{"formula": "As1 B11 Si2", "sg": "Cm", "xc": "r2SCAN+rVV10", "cell volume per atom [Å³ per atom]": 9.8}
{"formula": "C12H10", "sg": "P2_1/c", "xc": "HSE06+D3", "ΔH_f [eV atom⁻¹]": -0.01}
{"formula": "B1 O6 Sb1 Te1", "sg": "P31c", "xc": "r2SCAN+rVV10", "ρ [g/cm^3]": 5.29, "energy above the convex hull of competing phases [meV/atom]": 21, "cohesive energy per atom [eV atom⁻¹]": 4.86}
{"formula": "As2 Ba1 O6", "sg": "C2", "xc": "r2SCAN+rVV10", "calculated E_gap [eV]": 3.46}
{"formula": "O4 Sc3", "sg": "I-43m", "xc": "r²SCAN", "magnetic moment per atom [Bohr magnetons per atom]": 0.00}
{"formula": "Al2 Cu1 Na1 Te4", "sg": "I-42m", "xc": "r²SCAN", "ion-clamped dielectric constant (r²SCAN)": 6.79}
{"formula": "Th2Pa2O9", "sg": "P-3m1", "case": "(0001) surface", "xc": "r²SCAN", "ionization potential (IP) [eV]": 5.66}
{"formula": "Br1 Cl2 Mg1 Na1", "sg": "Pnma", "xc": "DD-RSH-CAM with spin-orbit coupling", "calculated E_gap [eV]": 7.21}
{"formula": "Li1 O4 Rh1 Ti1", "sg": "Imma", "xc": "r²SCAN", "K_0 [GPa]": 128}
{"formula": "K1 O9 Sr2 Ta3", "sg": "P4/mmm", "xc": "r²SCAN", "ρ [g/cm^3]": 7.69, "energy above the convex hull of competing phases [meV/atom]": 21, "cohesive energy per atom [eV atom⁻¹]": 6.66, "D(E_F) [per eV per atom]": 0.20}
{"formula": "Au1 In11 Rb8", "sg": "R-3c", "xc": "r²SCAN", "cell volume per atom [Å³ per atom]": 42.1}
{"formula": "As1 B1 O3", "sg": "Cc", "xc": "r²SCAN", "shear modulus G [GPa]": 14, "elastic modulus [GPa]": 34}